Calculated properties

DFT (r2SCAN) run on Y2IrAgC (P4/mmm), (001) surface, ending in IrAg over Y2C finished: E_vac − EF = 3.7 eV
DFT (r2SCAN) run on (100) PrAsSe surface (P4/nmm), top layer PrAsSe, then PrAsSe finished: E_vac − EF = 4.4 eV
DFT (r2SCAN) run on (110) Mo₅SiB₂ surface (I4/mcm), top layer B, then Mo₄B₂ finished: E_vac − EF = 4.8 eV
DFT (r2SCAN) run on (103) NbN surface (I4₁md), top layer Nb, then NbN finished: E_vac − EF = 4.5 eV; vs experimental value: NbN (phase not stated): work function 3.92 eV
DFT (r2SCAN) run on (001) Ga₃ZnRh₄Ca₂ surface (P-4m2), top layer half a plane of Ca, then Ga finished: E_vac − EF = 2.6 eV
DFT (r2SCAN) run on MnCo5Al4 (P4/mmm), (001) surface, ending in Mn over Co finished: E_vac − EF = 3.5 eV
DFT (r2SCAN) run on (11-20) Co₁₂Eu₂P₇ surface (P-6), top layer CoP, then P finished: E_vac − EF = 4.6 eV
DFT (r2SCAN) run on L10 FeNi (P4/mmm), (101) surface, ending in FeNi over FeNi finished: E_vac − EF = 4.9 eV
DFT (r2SCAN) run on (0001) Ti₂CuS₄ surface (R-3m), top layer Cu, then 4 S finished: E_vac − EF = 4.9 eV
DFT (r2SCAN) run on (0001) CuNi surface (R-3m), top layer Cu, then Ni finished: E_vac − EF = 4.9 eV
DFT (r2SCAN) run on (010) HgCs surface (P-1), top layer Cs, then Hg finished: E_vac − EF = 1.9 eV
DFT (r2SCAN) run on (101) CoMnLaSi₂ surface (I-4m2), top layer La, then Co finished: E_vac − EF = 1.9 eV